DFT results

We ran rev-vdW-DF2 on the reaction Mo(EtCp)2* → Mo(cyclo[C(CH2CH2)CHCHCHCH])(EtCp)* + H* on Mo(110) and found that its C-H distance in the transition state (breaking bond) is 1.55 Å, its magnitude of the transition state's imaginary frequency (rigid slab) is 1011 cm-1, its net Bader charge on the adsorbate in the transition state is -1.53 e and its zero-point correction to the forward barrier is -0.17 eV.

We ran RPBE on r²SCAN+rVV10 geometries on one Sb atom on free-standing monolayer 1H-WS2 with two neighbouring S vacancies in the upper face (remark: the same calculation in r2SCAN+rVV10 missed its lab check) and found that its binding energy (at its deepest site, against the free atom, positive if bound) is 2.21 eV, its energy relative to the free atom (at the transition state for passing through) is 4.62 eV, its energy relative to an adatom on the pristine sheet (at its deepest site) is -2.30 eV and its energy relative to an adatom on the pristine sheet (at the transition state for passing through) is 4.53 eV.

When fluorite-type Sn2Pt (structure optimized with r2SCAN) is calculated with r²SCAN + Boltzmann transport with a constant mean free path (remark: this method missed its lab check; the mean Hall coefficient's sign depends on the scattering that is assumed; the bands' parts of the mean Hall coefficient nearly cancel, so unequal scattering could change even its sign), the ordinary weak-field Hall coefficient at 295 K (negative if electron-like) is -1.16 ×10⁻¹⁰ m³/C.

We ran LC-ωPBE-D3(BJ)/SMD//B3LYP-D4 on the aqueous-phase oxidation of Ga(OH)2(H2O)-AsH2 (a model cluster for GaAs) with H2O2 at the Ga-As bond (with 4 extra water molecules treated explicitly, 1 mol L⁻¹ etchant, oxidation via a multistep mechanism) (remark: this method missed its lab check; the metal has fewer neighbors than in many solids, so may react far more easily than its film; the metal may hold too few waters; ωB97M-V's barriers on metals are below measured ones) and found that its Gibbs energy barrier at 25 °C (largest rise from the reactants or any minimum reached first) is 127.1 kJ/mol and its log10 of the Eyring rate per bond in s⁻¹ (25 °C, 1 mol/L of etchant) is -9.5.

When an In atom (bonded to 5 O; to 6 O without the defect; 3.89 Å from the defect) at interstitial H (charge -1; as a hydroxyl; nearest metals Ga at 2.4 Å, In at 2.6 Å, In at 2.7 Å, Ga at 2.8 Å and Ga at 2.9 Å) in amorphous In-Ga oxide (In:Ga = 1:1) is calculated with HSE06 on r²SCAN geometries (remark: such values missed their lab check, which had only other elements; a learned potential made the glass; the structure isn't a minimum in HSE06; metals trap two of the electrons, and in HSE06 such forms are almost never as stable as charge +1; includes a lasting rearrangement of the glass), the quadrupole coupling C_Q of ¹¹⁵In is -119 MHz.

We ran scalar-relativistic r²SCAN on an isolated system of one neutral sodium atom and one neutral molybdenum atom (lowest electronic state found, unrestricted calculation) (remark: spin-contaminated, so the true ground state's may differ) and found that its net number of unpaired spins (1.8 Å apart) is 5, its net number of unpaired spins (2 Å apart) is 5, its net number of unpaired spins (2.2 Å apart) is 5, its net number of unpaired spins (2.4 Å apart) is 5 and its net number of unpaired spins (2.6 Å apart) is 5.

We ran RPA@PBEsol//r²SCAN+rVV10 on H2S adsorbed on bare NiSi(010), in the setting Pnma, whose b is the shortest axis (coverage 0.89 per nm², intact) (remark: not checked against measurements; the thin slab distorts; the surface is metastable, as it has a lower form; at best metastable, as a reacted form is lower in r2SCAN+rVV10; a bond of the surface opens) and found that its adsorption energy (negative if bound) is -0.67 eV.

When RuO4 adsorbed on TiN(111), with a full layer of NH in the places of the next N (0.93 nm² cell) is calculated with optB88-vdW//r²SCAN+rVV10 (remark: not checked against measurements; a structure isn't fully relaxed; includes a rearrangement of the surface), the molecular adsorption energy (negative if bound) is -2.45 eV.

When the reaction OH(surface) + HCl(g) → Cl(surface) + H2O(g) on Si(100)-(2×1), with one OH and one H on each dimer, and every OH on the same side of the row, after replacing 3.4 OH per nm² by Cl (1.18 nm² cell) is calculated with r²SCAN+rVV10 (remark: this method missed its lab check on metals), the mean reaction energy (from zero up to this coverage) is -0.19 eV and the mean reaction energy (from 2.5 per nm² up to this coverage) is -0.17 eV.

When an O atom (bonded to 3 In and 1 Ga; 3.12 Å from the defect) at an O vacancy holding two H (charge +2; as one H on metal and a hydroxyl; the missing O was bonded to 3 In and 1 Ga; nearest metals In at 2.2 Å, In at 2.2 Å, In at 2.3 Å, Ga at 2.4 Å and In at 3.1 Å) in amorphous indium gallium zinc oxide with an atomic ratio of In:Ga:Zn = 4:1:1 is calculated with r²SCAN (remark: not checked against measurements; a learned potential made the glass; without the cell's charged background, about 0.2 eV higher per unit of positive charge; with the core hole its sign may differ), the initial-state O 1s binding-energy shift (relative to its element's mean in the defect-free film) is 0.30 eV and the initial-state O 1s binding-energy shift (relative to the same atom without the defect) is 0.00 eV.

We ran r²SCAN on near-interface oxygen vacancy in a-SiO2/a-InGaZnO4, structural model 2 (5.4 Å into the amorphous SiO2 from interface 1, total charge 0, reaction: Si-Si + NH3 → Si-NH2 + H-Si) (remark: one path at one site in one model; not checked against measurements) and found that its energy of the initial state relative to the neutral site alone and NH3 in the gas is -0.49 eV, its energy of the transition state relative to the neutral site alone and NH3 in the gas is 2.02 eV and its energy of the final state relative to the neutral site alone and NH3 in the gas is 0.04 eV.

When lone Sr atom on a substrate-free pristine 1T-SnS2 single layer is calculated with RPBE on r²SCAN+rVV10 geometries (remark: the same calculation in r2SCAN+rVV10 missed its lab check), the binding energy (at its deepest site, against the free atom, positive if bound) is 3.51 eV and the energy relative to the free atom (at the transition state for passing through) is -1.46 eV.

We ran PBEsol on HSE06 geometries on the point defect C_i in monoclinic HfO2 [P2_1/c, no. 14] (charge +3, spin 1/2, about C1 symmetry, nucleus: O with 1 C at 1.39 Å and 3 Hf at 2.24 to 2.30 Å, 1.39 Å from the atom with the most spin) (remark: this charge is never the stable one) and found that its isotropic ¹⁷O hyperfine coupling a is -19.4 MHz, its axial ¹⁷O hyperfine coupling b (A∥ = a + 2b) is -12.5 MHz, its quadrupole coupling eQVzz/h of ¹⁷O is -7.01 MHz and its net spin on the atom (in its Voronoi cell) is 0.073 electrons.

When the H_i-O_i complex in β-Ga2O3 [C2/m, no. 12] (charge -1, C1 but nearly Cs symmetry, local vibrational mode: the 5th highest of 5, mostly of atoms other than the defect's H and O) is calculated with r²SCAN, the share of the mode's kinetic energy (on an O 2.28 Å from the defect's O, the higher in share of 2 such) is 0.45, the share of the mode's kinetic energy (on an O 2.28 Å from the defect's O, the lower in share of 2 such) is 0.32 and the share of the mode's kinetic energy (on the defect's O) is 0.06.

We ran ωB97M-V//ωB97X-D3(BJ) on gaseous Ru(NMe2) (name: (dimethylamido)ruthenium) (remark: the doublet is spin-contaminated, so the true gap may differ much) and found that its electronic energy of the doublet relative to the quartet is 0.42 eV.

When the point defect Ge_i in diamond-cubic Ge (at the experimental lattice parameters, charge state 0) is calculated with r²SCAN, the Bader charge of Ge (mean over 2 atoms 6.4 Å from the defect's centre) is -0.01 e.

When one Sc atom on free-standing pristine monolayer 1H-MoSe2 (where it lands) is calculated with r²SCAN+rVV10 (remark: this method missed its lab check), the distance from the sheet's mid-plane is 3.43 Å.

We ran r²SCAN on an O atom (bonded to 1 Ga and 3 Zn at 1.86 to 2.23 Å) in amorphous Ga-Zn oxide (Ga:Zn = 1:5) (defect-free, quenched sample 2) (remark: such values missed their lab check; a learned potential made the glass) and found that its quadrupole coupling C_Q of ¹⁷O is -1.46 MHz and its field-gradient asymmetry η is 0.63.

We ran HSE on the V_N-H_i complex in wurtzite GaN [P6_3mc, no. 186] (charge +1, spin 1/2, about Cs symmetry, nucleus: N with 4 Ga at 1.90 to 1.96 Å, 3.89 Å from the atom with the most spin, mean of 2 alike) (remark: this charge is never the stable one) and found that its principal ¹⁴N hyperfine value (smallest in size) is 3.14 MHz, its principal ¹⁴N hyperfine value (middle in size) is 3.15 MHz, its principal ¹⁴N hyperfine value (largest in size) is 4.18 MHz and its core-polarization part of the isotropic ¹⁴N hyperfine coupling is -0.21 MHz.

When the reaction Ru(tmm)(CO)3 → Ru(tmm)(CO)2* + CO* (Ru(tmm)(CO)3 = tricarbonyl(trimethylenemethane)ruthenium) at a full inhibitor layer of acetic acid (bound by AcOH → C2H3O2* + ½ H2; 7.6 per nm²) on bare Ru(0001) (1.57 nm² cell) is calculated with rev-vdW-DF2//r²SCAN+rVV10 (remark: not checked against measurements; a surface atom is drawn up, over an unknown barrier; from a constrained structure, not a true saddle; its electronic state is in doubt; other bonds change too), the transition-state energy (relative to the separated reactants) is 6.02 eV, the activation barrier (from the adsorbed state) is 6.32 eV and the shift of the transition-state energy by the inhibitor (inhibited less uninhibited surface, each at its best site) is 9.36 eV.

When SiC [P63mc] (4H polytype, in compression along [10-10], other stresses relaxed) is calculated with r²SCAN, the strain energy (at 12% compressive strain) is 252.6 meV/atom, the strain energy (at 14% compressive strain) is 344.0 meV/atom, the strain energy (at 16% compressive strain) is 446.1 meV/atom, the strain energy (at 16.6% compressive strain) is 477.0 meV/atom, the strain energy (at 17.3% compressive strain) is 518.6 meV/atom and the strain energy (at 18% compressive strain) is 553.9 meV/atom.

We ran ωB97X-D3(BJ) on the reactant-complex minimum on the gas-phase potential energy surface for the oxidative addition RhCl(CO)2 + CH3OH → RhH(CH3O)Cl(CO)2 (S = 0) and found that its O-H distance (bond that the reaction breaks) is 0.98 Å, its O-H Mayer bond order (bond that the reaction breaks) is 0.90, its Rh-O distance (bond that the reaction forms) is 2.14 Å, its Rh-O Mayer bond order (bond that the reaction forms) is 0.32, its Rh-H distance (bond that the reaction forms) is 2.44 Å and its Rh-H Mayer bond order (bond that the reaction forms) is 0.00.

We ran GGA-PBEsol on HfO2:Sc (Pca2₁, 6.25% cation-site substitution, 1.56% of O sites vacant for charge balance) (film orientation (001), -2% biaxial strain, Hf30Sc2O63 simulation cell, one quasi-random structure) (remark: not checked against measurements) and found that its lattice constant a is 5.117 Å, its lattice constant b is 4.917 Å and its lattice constant c is 5.122 Å.

We ran scalar-relativistic r²SCAN on an isolated pair of neutral Al and Ti atoms (lowest electronic state found, relative to the separate atoms) (remark: not checked against measurements; r2SCAN's free Ti atom has a configuration that isn't the lowest in CCSD(T)) and found that its interaction energy (0.8 Å apart) is 164.7 eV, its interaction energy (0.9 Å apart) is 108.7 eV, its interaction energy (1 Å apart) is 70.42 eV, its interaction energy (1.1 Å apart) is 45.30 eV, its interaction energy (1.2 Å apart) is 28.95 eV and its interaction energy (1.3 Å apart) is 18.81 eV.